First-principles data

- Co5Ga4Al (P4/mmm): DFT (PBEsol) theoretical bandgap energy 0.00 eV
- monoclinic GaCdCuS3 (Cm), P1 atomic arrangement with 57% mixed pairs: r2SCAN meta-GGA CBM effective mass 0.14 m0
- Mg3SnSi2O8 (C2/m), +2% biaxial strain in the (100) plane: r2SCAN meta-GGA volume per atom 12.1 Å³/atom
- orthorhombic RhSrBaH5 (Imm2): DFT (PBEsol) (remark: doubtful) hole effective mass mh* harmonically averaged over directions 1.160 m0
- cubic Ni2Lu2O7 (Fd-3m): AM05 hole effective mass mh* harmonically averaged over directions 1.484 m0
- monoclinic BiAg2PO6 (C2/m): MS0 (remark: doubtful: it includes the strain energy of another functional's geometry) formation energy per atom -1.13 eV per atom
- orthorhombic AlPt3CuTi (Amm2): DFT-LDA electronic DOS in a window of about ±0.2 eV centered on the Fermi energy 0.591 states/eV per atom
- trigonal Ni2Mo3Nb4 (P-3m1), ε_[1-100] = -1.5%, uniaxial: SevenNet-l3i5 (machine-learned potential) E_strained − E_unstrained 0.659 meV/atom, stress along the uniaxial loading direction (positive for tension) -0.934 GPa
- tetragonal Ni2Pd9Te (P4/mmm): r2SCAN meta-GGA electronic DOS in a window of about ±0.4 eV centered on the Fermi energy 1.103 states/eV per atom, spin polarization P close to the Fermi level -41.63 %, max. atomic spin moment ms 0.963 Bohr magnetons
- tetragonal Zr3HfO8 (P-4m2): DFT-LDA (remark: doubtful: it includes the strain energy of another functional's geometry) formation energy per atom -3.86 eV per atom
- monoclinic Si5Ge3C2 (Cm), 9 GPa: r2SCAN meta-GGA volume per atom 15.4 Å³/atom
- tetragonal CuSrSCl (P4/nmm): DFT (PBEsol) theoretical bandgap energy 0.86 eV
- monoclinic C4H3BrN2 (P2_1/c): DFT-LDA CBM effective mass 4.12 m0
- HfZr2PdNi3As4 (Pm): HSE06 hybrid DFT (remark: doubtful: it includes the strain energy of another functional's geometry) formation energy per atom -0.96 eV per atom
- monoclinic In5Sb3As2 (C2): DFT (PBEsol) shear modulus (VRH average) 22.42 GPa, Young's modulus (Voigt–Reuss–Hill average) 58.08 GPa, Hill-averaged Poisson ratio 0.295, empirical Vickers hardness estimate 3.385 GPa, vL (polycrystal) 3.691 km/s, transverse elastic wave velocity in the polycrystal 1.989 km/s
- tetragonal TiGeO4 (I-4m2): r2SCAN meta-GGA volume per atom 11.0 Å³/atom